TaNa₃F₈ (C2/c, No. 15), external pressure of 8 GPa by r2SCAN → largest Ta–ligand distance in the first coordination shell 2.040 Å, ΔV/V -10.71 %
CsGeTaS₅ (P1̄, No. 2), +2.4% isotropic strain within the (001) plane by r2SCAN → largest Ta–ligand distance in the first coordination shell 2.659 Å, strain perpendicular to the (001) plane -1.740 %
TiTaSi₃C₅ (Cm, No. 8), -1% uniaxial strain parallel to [001] by r2SCAN → largest Ta–ligand distance in the first coordination shell 2.070 Å, average strain perpendicular to the loading direction 0.239 %
TaSrNO₂ (Pmc2₁, No. 26), -2% uniaxial strain parallel to [010] by HSE06 → largest Ta–ligand distance in the first coordination shell 2.206 Å, average strain perpendicular to the loading direction 0.467 %
TaNb5Mo6 (Immm), +1.5% biaxial strain in the (100) plane by r2SCAN → largest Ta–ligand distance in the first coordination shell 2.831 Å, strain perpendicular to the (100) plane -1.627 %
Ti3TaCo4Al4 (Pmm2), +1% biaxial strain in the (001) plane by r2SCAN → largest Ta–ligand distance in the first coordination shell 2.832 Å, strain perpendicular to the (001) plane -1.143 %
Ta6V2Pd (Immm) by r2SCAN → largest Ta–ligand distance in the first coordination shell 3.294 Å
Ta₂O₅ (C2/m, No. 12), +0.8% uniaxial strain parallel to [001] by HSE06 → largest Ta–ligand distance in the first coordination shell 2.069 Å, average strain perpendicular to the loading direction -0.164 %